| Compound | Space group | Case | Theory | Remark | Result |
|---|---|---|---|---|---|
| tetragonal K2CdGeTe4 | I-42m | - | DFT-r2SCAN | - | volume 34.0 Å³/atom |
| tetragonal Pt45Zn10Sb5N | P4/m | spin-restricted | DFT-r2SCAN | - | volume 15.3 Å³/atom |
| orthorhombic CdIn2GeN4 | Pmn21 | - | DFT-r2SCAN | - | shear modulus 64 GPa; Young's modulus 169 GPa |
| Ba2IrO3 | Immm | (112) surface | DFT-r2SCAN | - | surface energy 0.75 J/m2 |
| Zr2BN | Cmcm | interstitial F | DFT-r2SCAN | - | binding energy of one added F atom 1.85 eV; volume that one added F atom takes up 10.2 Å³; change of the cell's net moment with one F atom added 0.00 μB |
| orthorhombic Sr2CaWO6 | Pmmn | - | HSE06 with spin-orbit coupling where it matters, at 300 K | - | density-of-states mass of the electrons in HSE06 3.10 mₑ |
| triclinic Ag8Hg3Sn4WSe16 | P1 | - | DFT-HSE06 | - | calculated band gap 0.75 eV |
| orthorhombic Ta2NbRu3 | Pmma | (211) slab | DFT-r2SCAN | - | surface energy 2.37 J/m2 |
| tetragonal Zr5Au3 | P4/mmm | - | DFT-r2SCAN | the magnetic order is undecided | magnetic moment 0.00 μB/atom |
| cubic NpIn3 | Pm-3m | - | DFT-r2SCAN | - | density 9.68 g/cm³; energy above competing phases -64 meV/atom |
| monoclinic BeSnAsP | Cc | - | r2SCAN+rVV10 | - | formation energy -0.28 eV/atom |
| tetragonal HfCuSiAs | P4/nmm | (102) slab | DFT-r2SCAN | - | surface energy 1.36 J/m2 |
| orthorhombic Y2Co3Al9 | Cmcm | - | DFT-r2SCAN | - | shear modulus 85 GPa; Young's modulus 206 GPa |
| monoclinic Mn4RhS8 | C2/m | - | DFT-r2SCAN | - | formation energy -0.80 eV/atom |
| triclinic Mg2In6Sn | P-1 | - | r2SCAN+rVV10 | - | bulk modulus 46 GPa |
| stannite-type Cu2ZnGeS4 | - | (112) slab | DFT-r2SCAN | may be polar | surface energy 0.59 J/m2 |